DFT results

r2SCAN predicts that orthorhombic Y₃RuO₇ (C222₁) has a ρ_calc of 5.61 g cm⁻³, an energy relative to competing phases of -9 meV atom⁻¹ and a crystal binding energy relative to isolated atoms of 6.55 eV/atom.
r2SCAN gives trigonal ZnGeC (P3̄) a ρ_calc of 5.08 g cm⁻³, an energy relative to competing phases of 68 meV atom⁻¹, a crystal binding energy relative to isolated atoms of 4.25 eV/atom and a N(E_F) of 0.11 per eV per atom.
r²SCAN+U predicts that NiInAlO4 (P2221) has a ρ_calc of 5.69 g cm⁻³.
r2SCAN predicts that orthorhombic Ca₃LaGaSb₄ (Pmn2₁) has a ρ_calc of 4.80 g cm⁻³, an energy relative to competing phases of 31 meV atom⁻¹, a crystal binding energy relative to isolated atoms of 3.66 eV/atom and a N(E_F) of 0.06 per eV per atom.
r2SCAN gives rhombohedral TaZn (R3̄m) a ρ_calc of 13.19 g cm⁻³, an energy relative to competing phases of 23 meV atom⁻¹, a crystal binding energy relative to isolated atoms of 4.84 eV/atom and a N(E_F) of 0.43 per eV per atom.
r²SCAN+rVV10 gives trigonal Bi₂PtO₆ (P321) a ρ_calc of 9.70 g cm⁻³, an energy relative to competing phases of 107 meV atom⁻¹, a crystal binding energy relative to isolated atoms of 4.10 eV/atom and a N(E_F) of 0.03 per eV per atom.
r2SCAN predicts that Rh2BeAl (P4/mmm) has a ρ_calc of 8.45 g cm⁻³, an energy relative to competing phases of -10 meV atom⁻¹, a crystal binding energy relative to isolated atoms of 5.50 eV/atom and a N(E_F) of 0.23 per eV per atom.
r2SCAN predicts that orthorhombic Mo₄C₃ (Pmn2₁) (NM calculation) has a ρ_calc of 8.85 g cm⁻³, a crystal binding energy relative to isolated atoms of 6.59 eV/atom and a N(E_F) of 0.366 per eV per atom.